Simulation summary

r2SCAN+rVV10 gives cubic CoSi(111)/trigonal NiTe2(0001) a W_sep of 1.94 J/m^2, a d_min (film–substrate) of 2.47 angstrom and a Φ(CoSi) − Φ(NiTe2) of 0.36 eV.

r2SCAN+rVV10 with HSE06 band edges gives cubic ScPdSb(110) deposited on monoclinic Sc2Si2O7(010) a band offset VBM(ScPdSb) − VBM(Sc2Si2O7) of 4.86 eV and a band offset CBM(ScPdSb) − CBM(Sc2Si2O7) of -1.13 eV.